r2SCAN+SOC predicts that Pd2AgCu3 (I4/mmm) (I4/mmm order with 67% unlike pairs) has a theoretical energy gap of 0.00 eV. MS-B86bl gives GeIrF6 (P-3) (remark: doubtful: it includes the strain energy of another functional's geometry) a relative energy E<sub>rel</sub> (reference: R-3 ordering) of -104.0 meV atom⁻¹. DFT (PBEsol) predicts that CuZr intermetallic (Cm, monoclinic) (-3% [001] uniaxial strain) has an average DOS within approximately ±0.2 eV of the Fermi level of 0.973 states/eV per atom, a total energy per atom referenced to zero strain of 0.241 meV atom⁻¹ and a uniaxial stress (tension positive) of -0.762 GPa. DFT (PBEsol) predicts that the barium oxide BaO<sub>6</sub> (C2/c, monoclinic) has an average DOS within approximately ±0.4 eV of the Fermi level of 0.716 states/eV per atom. r2SCAN+D3(BJ) gives NbW3Se8 (Imm2) a formation energy per atom of -0.70 eV atom⁻¹. BEEF-vdW predicts that CuVO3 (Im-3) (-3% biaxial strain in the (001) plane) has an average DOS within approximately ±0.4 eV of the Fermi level of 0.481 states/eV per atom. r2SCAN meta-GGA predicts that Fe<sub>14</sub>AlSn intermetallic (Cmmm, orthorhombic) has a volume of 12.4 Å^3/atom. DFT (PBEsol) predicts that the lanthanum gold oxide LaAuO<sub>2</sub> (Pnnm, orthorhombic) (biaxially strained by +1.5% in the (010) plane) has a conduction-band effective mass of 0.41 m_e. r2SCAN meta-GGA gives Hg<sub>3</sub>Cd<sub>3</sub>SSe<sub>5</sub> (P3m1, trigonal) a Hill-averaged shear modulus G<sub>H</sub> of 14.04 GPa, a polycrystalline Young's modulus (Hill) of 38.63 GPa, an elastic stiffness constant C<sub>11</sub> of 71.84 GPa, an elastic stiffness constant C<sub>12</sub> of 45.62 GPa, an elastic stiffness constant C<sub>13</sub> of 37.58 GPa and an elastic stiffness constant C<sub>33</sub> of 82.68 GPa. MACE-MPA-0 (machine-learned potential) gives Ni<sub>6</sub>FeCo<sub>5</sub> intermetallic (Immm, orthorhombic) a formation energy per atom of 0.12 eV atom⁻¹. DFT (PBEsol) gives AgF<sub>2</sub>H (R-3m, rhombohedral) (biaxially strained by -1% in the (0001) plane) a unit-cell parameter a of 3.656 Å, a c-axis lattice parameter of 14.24 Å, a crystal density of 4.441 g/cm³, a mean nearest-neighbour distance of 1.469 Å, a d<sub>min</sub>(Ag–first shell) of 2.442 Å and a distance from silver to the furthest atom in its first coordination sphere of 2.442 Å. DFT (PBEsol) gives SrSbAsO<sub>6</sub> (P-31c, trigonal) (remark: doubtful) a hole conductivity effective mass (directional harmonic mean) of 4.403 m_e. MACE-MPA-0 (machine-learned potential) gives Sm2BiO2 (I4/mmm) a formation energy per atom of -2.73 eV atom⁻¹. SevenNet-0+D3(BJ) (machine-learned potential) gives the barium scandium oxide Ba<sub>3</sub>Sc<sub>4</sub>O<sub>9</sub> (R-3, rhombohedral) (remark: doubtful) a bulk modulus of 124 GPa. r2SCAN meta-GGA predicts that Pb<sub>3</sub>Te<sub>2</sub>Br<sub>2</sub> (C2/m, monoclinic) (biaxially strained by -1.5% in the (001) plane) has a unit-cell parameter a of 14.94 Å, a lattice parameter b of 4.510 Å, a c-axis lattice parameter of 7.992 Å, a crystal density of 6.582 g/cm³, a mean nearest-neighbour distance of 3.086 Å and a d<sub>min</sub>(Pb–first shell) of 3.046 Å. WC predicts that Ni<sub>2</sub>InSn<sub>3</sub> intermetallic (P4<sub>2</sub>/mcm, tetragonal) has an average DOS within approximately ±0.4 eV of the Fermi level of 0.377 states/eV per atom.